Q: What does PBEsol give for Ba3SrO4 [Pm-3m] (remark: doubtful: the cell and its end members may not have kept one structure)?
A: The energy of mixing from SrO and BaO in the Fm-3m structure is 29.89 meV/atom.